Calculated properties

zinc-blende InP, complex formed by an oxygen dopant on a phosphorus site and an oxygen dopant on a phosphorus site, most stable geometry for each charge state; HSE06; relaxation volume of the defect with charge 0 -35.0 Å3; biaxial strain coefficient of the defect formation energy ((001) plane, tensile positive), lowest value over all orientations, charge state 0 125 meV/%; maximum dE_f/dε over defect orientations for biaxial tensile strain in the (001) plane, charge state 0 149 meV/%; strain sensitivity of the defect formation energy under [110] uniaxial tensile stress, signed minimum over orientations (q = 0) 1 meV/%; rate of change of the formation energy with uniaxial-stress tensile strain along [110], q = 0, highest value over orientations 122 meV/%
tetragonal MoSi2 (#139), tin dopant on a molybdenum site; GGA-PBEsol (remark: not checked against measurements; may not be converged with the cell's size); E_f − E_f,min for Sn sites, Mo-rich limit bounded by zero native defect formation energy 7.64 eV; E_f − E_f,min for Sn sites, Si-rich limit bounded by zero native defect formation energy 0.00 eV; relative formation energy of Sn (most stable site = 0) at chemical potentials midway between the two limits 3.32 eV
aqueous equilibrium [Ag(S2O3)(H2O)]⁻ + S2O3²⁻ ⇌ [Ag(S2O3)2]³⁻ + H2O, ligand, in any protonation state: thiosulfate; PBE0-D3(BJ)/SMD//B3LYP-D4 with 12 explicit outer waters (remark: the same calculation in ωB97M-V/SMD missed its lab check; the method's mean absolute error on like measurements is 2.2 log units); log10 of the association constant at 25 °C 10.0
amorphous Al2O3 film surface with an areal OH density of 7.2/nm², reaction [C2F3O2]* + MoO2Cl2 → Cl* + [C2F3O2]MoO2Cl* at a full inhibitor layer of CF3COOH (bound by CF3COOH + OH* → C2O2F3* + H2O; 3.6 per nm²), less one molecule per cell,, lateral cell area 1.11 nm², under 10 Pa of gas; transition-state theory on r²SCAN+rVV10 (remark: not checked against measurements; one patch of a glass that a learned potential made; the slab has a lower form; with estimated vibrations); log10 of the attempt frequency for reaction from the adsorbed state in s⁻¹ at 400 °C 13.2; decadic logarithm of the rate coefficient in s⁻¹ for reaction out of the adsorbed state at 400 °C 0.4
non-crystalline InGaZnO4 formed by cooling at 270 kelvin per picosecond, O atom (bonded to 2 In, 1 Ga and 1 Zn at 1.84 to 2.20 Å), defect-free, melt-quenched sample 7; HSE06 on r²SCAN geometries (remark: such values missed their lab check; a learned potential made the glass); ¹⁷O quadrupole coupling C_Q (eQV_zz/h) 3.19 MHz
clean W(110), bis(tert-butylimido)bis(dimethylamido)molybdenum adsorbed on a full inhibitor layer of pyridine (bound by pyridine → C5H4N* + ½ H2; 4.7 per nm²), less one molecule per cell,, lateral cell area 1.48 nm², under 10 Pa of gas; transition-state theory on rev-vdW-DF2//r²SCAN+rVV10 (remark: not checked against measurements; with estimated vibrations); log10 of the equilibrium fractional coverage by the intact molecule at 250 °C, ignoring reactions -6.8
In-Ga-Zn oxide (amorphous, 1:1:2 metal atomic ratio), O atom (bonded to 1 Ga and 3 Zn; 3.28 Å from the defect) at an O vacancy holding one H (charge +1; as H on metal; the missing O was bonded to 1 In, 1 Ga and 2 Zn; nearest metals Zn at 1.9 Å, Ga at 1.9 Å, In at 2.2 Å, Zn at 2.4 Å and In at 3.4 Å); HSE06 on r²SCAN geometries (remark: such values missed their lab check; a learned potential made the glass); ¹⁷O quadrupole coupling C_Q (eQV_zz/h) 2.22 MHz
In-Ga-Zn oxide (amorphous, 3:2:1 metal atomic ratio), O atom (bonded to 2 In and 1 Ga; 3.22 Å from the defect) at interstitial H (charge -1; as a hydroxyl; nearest metals In at 2.6 Å, In at 2.7 Å, In at 2.9 Å, In at 2.9 Å and Ga at 3.2 Å); LAK on r²SCAN geometries (remark: such values missed their lab check; a learned potential made the glass; it may ionize in a larger cell; metals trap two of the electrons, and in HSE06 such forms are almost never as stable as charge +1); ¹⁷O quadrupole coupling C_Q (eQV_zz/h) 5.35 MHz
bare Co(0001), C atom (in C3H7ClSi; bonded to 2 H and 2 C) of reacted Si(nPr)Cl3 (split into C3H7ClSi (on Co) and 2 × Cl (on Co)), coverage 1.19 per nm²; PBEsol ΔSCF on r²SCAN+rVV10 geometries (remark: its lab check passed, but had no case like this; other products may be lower; the hole is probably overscreened in this small cell; a charge-transfer final state, so the main line may lie higher); C 1s binding energy (referenced to the Fermi level, calibrated to one measured line) 284.79 eV
the (21-33) twin boundary in AlB2-type TiB2; r²SCAN (remark: not checked against measurements); work of separation 3.22 J/m2
A-type La2O3, tungsten dopant on a lanthanum site; DD-RSH-CAM; nearest-neighbour W–O distance, charge state -1 1.98 Å; off-center distance of the W dopant, charge state -1 1.05 Å; nearest-neighbour W–O distance, charge state -2 2.07 Å; off-center distance of the W dopant, charge state -2 1.12 Å; nearest-neighbour W–O distance, charge state -3 1.94 Å; off-center distance of the W dopant, charge state -3 0.61 Å
aqueous cleavage of the Si-O bond of Si(OH)2(O⁻)-OSiH3 (a cluster model of SiO2 in an alkali) by water (helped by H3PO4), 3 added explicit waters, c(etchant) = 1 mol/L, along the associative path; LC-ωPBE-D3(BJ)/SMD//B3LYP-D4 (remark: this method missed its lab check; in ωB97M-V/SMD it lies below a neighboring minimum, so is no barrier from that side); ΔG of TS2 vs. separated reactants (H transfer, 25 °C) -9.9 kJ/mol; relative Gibbs energy of the third transition state (hydrogen transfer, 25 °C, separated reactants = 0) -8.8 kJ/mol